## one Rh atom on unsupported 1T-PtSe$_{2}$ monolayer with one missing Pt atom, where it lands from above
r2SCAN+rVV10 results
remark: this method missed its lab check
atom height above the monolayer mid-plane: 2.53 Å

## one Ag atom on free-standing monolayer 1T-SnS2 with one S vacancy in the upper face, where it lands from below
r2SCAN+rVV10 results
remark: this method missed its lab check
atom height above the monolayer mid-plane: -2.48 Å

## single Li atom on freestanding h-BN monolayer with a 21.8° tilt grain boundary of pentagon-heptagon (5-7) pairs containing N-N bonds, where it lands from above
r2SCAN+rVV10 results
remark: this method missed its lab check
atom height above the monolayer mid-plane: 2.13 Å

## Rh adatom on a free-standing 1T-PtS$_{2}$ monolayer containing a single top-layer S vacancy, where it lands from above
r2SCAN+rVV10 results
remark: this method missed its lab check
atom height above the monolayer mid-plane: 1.42 Å

## one K atom on a free-standing trigonal-prismatic (1H) TaS$_{2}$ monolayer missing one S atom from its upper face, at the transition state for passing through
rev-vdW-DF2 results
atom height above the monolayer mid-plane: -0.29 Å
net atomic charge of K from Bader analysis: 0.71 e
atomic moment of potassium by Hirshfeld analysis: 0.00 Bohr magnetons
total magnetization: 0 Bohr magnetons
nearest-neighbour K–S distance: 2.70 Å
nearest-neighbour K–Ta distance: 3.22 Å

## single Mo adatom on suspended single-layer 1H-MoS$_{2}$ containing one S vacancy in its upper face, at 6% biaxial tension, where it lands from below
r2SCAN+rVV10 results
remark: this method missed its lab check
atom height above the monolayer mid-plane: -1.14 Å

## one Ni atom on free-standing monolayer 1T-TiS2 with one S vacancy in the upper face, where it lands from below
r2SCAN+rVV10 results
remark: this method missed its lab check
atom height above the monolayer mid-plane: -1.39 Å

## single Ga atom on suspended single-layer GaSe with one V_Se in the top face, at its deepest site
r2SCAN+rVV10 results
atom height above the monolayer mid-plane: 1.56 Å
net atomic charge of Ga from Bader analysis: 0.08 e
atomic moment of gallium by Hirshfeld analysis: 0.25 Bohr magnetons
total magnetization: 1 Bohr magnetons
d(Ga-Ga)_min: 2.36 Å

## Mg adatom on a free-standing 1T-ZrS$_{2}$ monolayer containing a single top-layer S vacancy, where it lands from above
r2SCAN+rVV10 results
remark: this method missed its lab check
atom height above the monolayer mid-plane: 2.15 Å

## single Pt atom on free-standing monolayer 1H-WSe$_{2}$ with one Se of the top layer substituted by O, where it lands from above
r2SCAN+rVV10 results
remark: this method missed its lab check
atom height above the monolayer mid-plane: 2.75 Å

## single Sn atom on freestanding h-BN monolayer with a 21.8° tilt grain boundary of pentagon-heptagon (5-7) pairs containing N-N bonds, at the transition state for passing through
r2SCAN+rVV10 results
atom height above the monolayer mid-plane: -0.04 Å
net atomic charge of Sn from Bader analysis: 1.65 e
atomic moment of tin by Hirshfeld analysis: 0.00 Bohr magnetons
total magnetization: 0 Bohr magnetons
nearest-neighbour Sn–N distance: 2.01 Å
nearest-neighbour Sn–B distance: 2.12 Å

## single Cr atom on free-standing monolayer 1H-WSe$_{2}$ with one Se of the top layer substituted by O, where it lands from above
r2SCAN+rVV10 results
remark: this method missed its lab check
atom height above the monolayer mid-plane: 2.98 Å

## one Rh atom on free-standing monolayer 1H-MoS2 with one S vacancy in the upper face, at 2% biaxial tension, where it lands from below
r2SCAN+rVV10 results
remark: this method missed its lab check
atom height above the monolayer mid-plane: -2.68 Å

## single Mo atom on suspended single-layer GaSe with one V_Se in the top face, where it lands from below
r2SCAN+rVV10 results
remark: this method missed its lab check
atom height above the monolayer mid-plane: -4.05 Å

## single Mo atom on freestanding monolayer 1H-WSe$_{2}$ with one W and three adjacent Se atoms removed from the upper face, where it lands from below
r2SCAN+rVV10 results
remark: this method missed its lab check
atom height above the monolayer mid-plane: -0.77 Å

## single Cu adatom on suspended single-layer 1H-MoS$_{2}$ containing one S vacancy in its upper face, at 2% biaxial tension, where it lands from below
r2SCAN+rVV10 results
remark: this method missed its lab check
atom height above the monolayer mid-plane: -2.64 Å

## one Au atom on free-standing monolayer InSe with one Se vacancy in the upper face, where it lands from above
r2SCAN+rVV10 results
remark: this method missed its lab check
atom height above the monolayer mid-plane: 2.46 Å

## Na single atom on suspended monolayer h-BN with a single V_N defect, where it lands from above
r2SCAN+rVV10 results
remark: this method missed its lab check
atom height above the monolayer mid-plane: 2.30 Å

## one Sn atom on free-standing monolayer 1T-PtSe2 with one Se vacancy in the upper face, at the transition state for passing through
r2SCAN+rVV10 results
atom height above the monolayer mid-plane: 1.12 Å
net atomic charge of Sn from Bader analysis: 0.95 e
atomic moment of tin by Hirshfeld analysis: 0.14 Bohr magnetons
total magnetization: 2 Bohr magnetons
nearest-neighbour Sn–Pt distance: 2.53 Å
sheet deformation energy: 3.25 eV

## one W atom on a free-standing trigonal-prismatic (1H) WS$_{2}$ monolayer missing one S atom from its upper face, where it lands from below
r2SCAN+rVV10 results
remark: this method missed its lab check
atom height above the monolayer mid-plane: -1.43 Å

## single Y atom on free-standing monolayer 1H-MoS$_{2}$ with one S of the top layer substituted by O, where it lands from above
r2SCAN+rVV10 results
remark: this method missed its lab check
atom height above the monolayer mid-plane: 2.57 Å

## Al adatom on a free-standing 1T-PtSe$_{2}$ monolayer containing a single top-layer Se vacancy, at the transition state for passing through
r2SCAN+rVV10 results
atom height above the monolayer mid-plane: -1.19 Å
net atomic charge of Al from Bader analysis: 2.18 e
nearest-neighbour Al–Se distance: 2.31 Å
nearest-neighbour Al–Pt distance: 2.49 Å
sheet deformation energy: 1.50 eV

## one platinum atom on an unsupported 1H-MoS$_{2}$ monolayer with two neighbouring sulfur vacancies on the upper side, where it lands from below
r2SCAN+rVV10 results
remark: this method missed its lab check
atom height above the monolayer mid-plane: -2.71 Å

## one Ta atom on a free-standing trigonal-prismatic (1H) NbS$_{2}$ monolayer missing one S atom from its upper face, at the transition state for passing through
rev-vdW-DF2 results
atom height above the monolayer mid-plane: 1.03 Å
net atomic charge of Ta from Bader analysis: 1.42 e
atomic moment of tantalum by Hirshfeld analysis: 0.00 Bohr magnetons
total magnetization: 0 Bohr magnetons
nearest-neighbour Ta–S distance: 2.38 Å
nearest-neighbour Ta–Nb distance: 2.72 Å